Simulation summary

MgCu2ZnO4 (space group P3m1) / PBEsol / density 5.082 g/cc / average nearest-neighbor distance 1.945 Å / unit-cell parameter a 3.206 Å / unit-cell edge length c 10.31 Å / mean bond length between the Cu site and its 4 nearest neighbours 1.949 Å
Co2PtPd (space group P4/mmm) / PBE / density 12.98 g/cc / average nearest-neighbor distance 2.659 Å / unit-cell parameter a 2.681 Å / unit-cell edge length c 7.463 Å / mean bond length between the Co site and its 12 nearest neighbours 2.667 Å
Li5Cl4Br (space group R-3m) / PBEsol / density 2.514 g/cc / average nearest-neighbor distance 2.558 Å / unit-cell parameter a 3.634 Å / unit-cell edge length c 44.44 Å / mean bond length between the Li site and its 6 nearest neighbours 2.569 Å
barium lead tin oxide BaPbSn2O6 (space group P42/mcm) / PBE / density 7.832 g/cc / average nearest-neighbor distance 2.222 Å / unit-cell parameter a 5.846 Å / unit-cell edge length c 8.410 Å